Calculated properties

We ran a collision-limit estimate on CCSD(T)//PBE0-D3(BJ) on the gas-phase reaction Ge(OMe)4 → Ge(OMe)3 + OMe (remark: not checked against measurements) and found that its log10 of the upper-bound first-order rate constant (s⁻¹) in the high-pressure limit at 200 °C is -24.0, its log10 of the upper-bound first-order rate constant (s⁻¹) in the high-pressure limit at 300 °C is -16.4 and its log10 of the upper-bound first-order rate constant (s⁻¹) in the high-pressure limit at 400 °C is -11.1. We ran a collision-limit estimate on PBE0-D3(BJ) on the gas-phase reaction PtBr2 → PtBr + Br (remark: not checked against measurements; spin-orbit coupling is treated only roughly) and found that its log10 of the upper-bound first-order rate constant (s⁻¹) in the high-pressure limit at 200 °C is -15.9, its log10 of the upper-bound first-order rate constant (s⁻¹) in the high-pressure limit at 300 °C is -10.1 and its log10 of the upper-bound first-order rate constant (s⁻¹) in the high-pressure limit at 400 °C is -6.1. When the gas-phase reaction In(MeCp)3 → In(MeCp)2 + MeCp is calculated with a collision-limit estimate on PBE0-D3(BJ) (remark: not checked against measurements; a species has a lower, rearranged form), the log10 of the upper-bound first-order rate constant (s⁻¹) in the high-pressure limit at 200 °C is -0.1, the log10 of the upper-bound first-order rate constant (s⁻¹) in the high-pressure limit at 300 °C is 3.7 and the log10 of the upper-bound first-order rate constant (s⁻¹) in the high-pressure limit at 400 °C is 6.4. We ran a collision-limit estimate on r²SCAN-D4//PBE0-D3(BJ) on the gas-phase reaction [V(OiPr)4]2 → 2 V(OiPr)4 (remark: not checked against measurements; a ground state's spin is unsure) and found that its log10 of the upper-bound first-order rate constant (s⁻¹) in the high-pressure limit at 200 °C is 12.8.